First-principles data

Within r²SCAN, an O vacancy with added 2 H near the interface of amorphous SiO2 on amorphous InGaZnO4 (0.3 Å into the amorphous SiO2 from interface 1) (remark: one site in one model; a nearby site is lower; a lower state of another sort isn't counted; binding against interstitial H probably comes from the glass's unlike sites, not an attraction; not checked against measurements) is found to have an E_bind (>0 if bound) with respect to 2 separate H_i at 4.1 Å inside a-SiO2, E_F at the a-InGaZnO4 mid-gap of 0.84 eV.